Computed values

SiO2(101) (α-cristobalite, 4.9 single silanols/nm²), band of the Si-O stretch of O bonded to Ru and Si (mixed with the Si-O stretch of OH bonded to Si; one mode per cell) at the reacting site after the step O-Ru(C5H5)* + HCOOH → O-Ru(O2CH)* + CpH (earlier: RuCp2 binds at O-H and loses Cp as CpH), 1.6 nm² supercell; rev-vdW-DF2 (remark: not checked against measurements; the product may have lower forms); IR intensity per cell with the field normal to the surface: 400 km/mol